trigonal Tl2MgNiCl6 (P-3m1) was studied in r2SCAN+rVV10, where its ρ equals 4.89 g/cm³, its formation energy with respect to competing phases equals 11 meV per atom and its atomization energy per atom equals 3.43 eV/atom.

Within r2SCAN+rVV10, monoclinic Na2LiAlF6 (P21/c) is found to have a magnetic moment per atom of 0.00 μ_B/atom.

hexagonal LuHfTaB6 (P-6m2) was studied in DFT-r2SCAN, where its volume per atom equals 9.8 Å3/atom.

Within DFT-HSE06, tetragonal Na2CdSe2 (I-42d) is found to have a formation enthalpy of -1.00 eV/atom.

triclinic NaCr2F6 (P1) (element: Cr) was studied in r2SCAN+U+V (U and V by linear response), where its energy gap at the r²SCAN+U+V level equals 3.80 eV.

As measured, Fe2O3 (haematite, R-3c) has a density of 5.2 g/cm³. triclinic Fe2O3 (P-1) was studied in r2SCAN+U, where its ρ equals 4.82 g/cm³ and its formation energy with respect to competing phases equals 68 meV per atom.

Within DFT-r2SCAN, RbRh2O4 (P2/m) is found to have a volume per atom of 15.3 Å3/atom.

Fe7O10 (Cm) was studied in r2SCAN+U, where its volume per atom equals 10.9 Å3/atom.

rhombohedral Sr2AsBr (R-3m) was studied in DFT-PBE, where its magnetic moment per atom equals 0.00 μ_B/atom.

orthorhombic Li4Fe2Zr2O9 (Cmmm) (compare: mixture) was studied in RPBE, where its volume V from the Hammer–Hansen–Nørskov functional (RPBE) equals 11.47 Å3/atom, its formation energy computed using the RPBE functional equals -2.163 eV/atom and its maximum local magnetic moment (RPBE) equals 3.63 Bohr magnetons.

When SrRe2O8 (phase not stated) is measured, the density is 4.95 g/cm³. SrRe2O8 (I4/m) was studied in optB86b-vdW, where its ρ equals 4.34 g/cm³.

rhombohedral ZnHfF6 (R-3) was studied in DFT-r2SCAN, where its ρ equals 5.12 g/cm³, its formation energy with respect to competing phases equals 10 meV per atom and its atomization energy per atom equals 5.15 eV/atom.

tetragonal LiRuWO6 (P-421m) (transition: Néel) was studied in PBE force theorem, where its Curie-Weiss temperature Θ_CW from force-theorem exchange parameters equals -222 K, its energy width of the spin-wave dispersion within the force-theorem approach equals 112 meV and its speed of spin waves within the force-theorem approach equals 35.9 km s⁻¹.

orthorhombic Pb4HgS5 (Amm2) was studied in r2SCAN+rVV10, where its computed smallest direct gap equals 0.75 eV.

Within DFT-r2SCAN, triclinic Cs2KP7 (P1) is found to have a ρ of 2.57 g/cm³, a formation energy with respect to competing phases of 31 meV per atom and an atomization energy per atom of 3.10 eV/atom.

Within r2SCAN+U, CaFeO2 (P-421m) is found to have a spin polarisation of the current along its most favourable direction of 0.0 %, a max. AM spin splitting of 0.00 eV, an average altermagnetic spin splitting of 0.000 eV and an energy by which the lowest altermagnetic ordering is favored over its best non-AM competitor of -14.2 meV per magnetic atom.

Within DFT-r2SCAN, orthorhombic GaAlAs2 (Pna21) is found to have a volume per atom of 22.8 Å3/atom.

tetragonal FeNbO4 (P-421m) was studied in r2SCAN+U, where its K_0 equals 213 GPa.

Pd3AuSn2Sb6 (R-3) was studied in DFT-r2SCAN, where its magnetic moment per atom equals 0.00 μ_B/atom.

Within r2SCAN+D4, trigonal TiSbTe2 (P-3m1) is found to have a volume per atom of 29.3 Å3/atom.

Rb2AgRuCl6 (C2/m) was studied in r2SCAN+rVV10, where its volume per atom equals 26.4 Å3/atom.

Within r2SCAN+rVV10, AgBi2O2I3 (P4/nmm) is found to have a ρ of 7.53 g/cm³, a formation energy with respect to competing phases of 15 meV per atom and an atomization energy per atom of 3.17 eV/atom.

triclinic CuMgMn4Ge2O12 (P1) was studied in DFT-r2SCAN (remark: the magnetic order is undecided), where its magnetic moment per atom equals 0.00 μ_B/atom.

Within DFT-r2SCAN, trigonal Ba6Tm2S9 (P-31c) is found to have a volume per atom of 28.9 Å3/atom.